## SnRhSm (P-62m, No. 189)
r2SCAN results
interband part of Im ε(ω) at a photon energy of 3 eV: 15
interband part of Im ε(ω) at a photon energy of 5 eV: 8.8

## SnRh2Sb (P2_1/m, No. 11)
r2SCAN results
interband part of Im ε(ω) at a photon energy of 0.5 eV: 9.1
interband part of Im ε(ω) at a photon energy of 0.75 eV: 16
interband part of Im ε(ω) at a photon energy of 1 eV: 21
interband part of Im ε(ω) at a photon energy of 1.25 eV: 24
interband part of Im ε(ω) at a photon energy of 1.5 eV: 24
interband part of Im ε(ω) at a photon energy of 2 eV: 22

## GaRh6Nb5 (Immm, No. 71)
r2SCAN results
interband part of Im ε(ω) at a photon energy of 3 eV: 25
interband part of Im ε(ω) at a photon energy of 5 eV: 13

## Cu2Sc (I4/mmm, No. 139)
r2SCAN results
interband part of Im ε(ω) at a photon energy of 0.5 eV: 13
interband part of Im ε(ω) at a photon energy of 0.75 eV: 11
interband part of Im ε(ω) at a photon energy of 1 eV: 16
interband part of Im ε(ω) at a photon energy of 1.25 eV: 19
interband part of Im ε(ω) at a photon energy of 1.5 eV: 14
interband part of Im ε(ω) at a photon energy of 2 eV: 15

## Zn6Ba4F19 (I23, No. 197)
r2SCAN results
interband part of Im ε(ω) at a photon energy of 3 eV: 0.05
interband part of Im ε(ω) at a photon energy of 5 eV: 0.02

## HoTe3 (holmium tritelluride) (Cmcm, No. 63)
r²SCAN+rVV10 results
interband part of Im ε(ω) at a photon energy of 3 eV: 7.7
interband part of Im ε(ω) at a photon energy of 5 eV: 11

## InMgLa (Imma, No. 74)
r2SCAN results
interband part of Im ε(ω) at a photon energy of 0.5 eV: 43
interband part of Im ε(ω) at a photon energy of 0.75 eV: 51
interband part of Im ε(ω) at a photon energy of 1 eV: 39
interband part of Im ε(ω) at a photon energy of 1.25 eV: 36
interband part of Im ε(ω) at a photon energy of 1.5 eV: 33
interband part of Im ε(ω) at a photon energy of 2 eV: 22

## La4SiTe2S (P2/m, No. 10)
r²SCAN+rVV10 results
interband part of Im ε(ω) at a photon energy of 3 eV: 6.9
interband part of Im ε(ω) at a photon energy of 5 eV: 8.3

## Sr3Mg4In4 (Immm)
r2SCAN results
interband part of Im ε(ω) at a photon energy of 0.5 eV: 47
interband part of Im ε(ω) at a photon energy of 0.75 eV: 28
interband part of Im ε(ω) at a photon energy of 1 eV: 20
interband part of Im ε(ω) at a photon energy of 1.25 eV: 13
interband part of Im ε(ω) at a photon energy of 1.5 eV: 20
interband part of Im ε(ω) at a photon energy of 2 eV: 29

## Hf6NiIr5 (Immm)
r2SCAN results
interband part of Im ε(ω) at a photon energy of 0.5 eV: 83
interband part of Im ε(ω) at a photon energy of 0.75 eV: 74
interband part of Im ε(ω) at a photon energy of 1 eV: 43
interband part of Im ε(ω) at a photon energy of 1.25 eV: 22
interband part of Im ε(ω) at a photon energy of 1.5 eV: 14
interband part of Im ε(ω) at a photon energy of 2 eV: 11

## Al3Mg9Ca (C2/m, No. 12)
r2SCAN results
interband part of Im ε(ω) at a photon energy of 0.5 eV: 128
interband part of Im ε(ω) at a photon energy of 0.75 eV: 99
interband part of Im ε(ω) at a photon energy of 1 eV: 72
interband part of Im ε(ω) at a photon energy of 1.25 eV: 50
interband part of Im ε(ω) at a photon energy of 1.5 eV: 38
interband part of Im ε(ω) at a photon energy of 2 eV: 18

## Bi3Se2S2 (C2/m, No. 12)
r²SCAN+rVV10 results
interband part of Im ε(ω) at a photon energy of 3 eV: 19
interband part of Im ε(ω) at a photon energy of 5 eV: 8.3

## Rh3OsPa4 (Pmm2, No. 25)
r2SCAN results
interband part of Im ε(ω) at a photon energy of 3 eV: 24
interband part of Im ε(ω) at a photon energy of 5 eV: 13

## Rh5ZrMg4 (P4/mmm, No. 123)
r2SCAN results
interband part of Im ε(ω) at a photon energy of 3 eV: 10
interband part of Im ε(ω) at a photon energy of 5 eV: 8.8

## Ga2Pd3Mg3 (Cmcm, No. 63)
r2SCAN results
interband part of Im ε(ω) at a photon energy of 0.5 eV: 116
interband part of Im ε(ω) at a photon energy of 0.75 eV: 68
interband part of Im ε(ω) at a photon energy of 1 eV: 47
interband part of Im ε(ω) at a photon energy of 1.25 eV: 26
interband part of Im ε(ω) at a photon energy of 1.5 eV: 18
interband part of Im ε(ω) at a photon energy of 2 eV: 9.2

## cubic Laves phase Fe2Y
r2SCAN results
interband part of Im ε(ω) at a photon energy of 0.5 eV: 58
interband part of Im ε(ω) at a photon energy of 0.75 eV: 37
interband part of Im ε(ω) at a photon energy of 1 eV: 31
interband part of Im ε(ω) at a photon energy of 1.25 eV: 30
interband part of Im ε(ω) at a photon energy of 1.5 eV: 26
interband part of Im ε(ω) at a photon energy of 2 eV: 24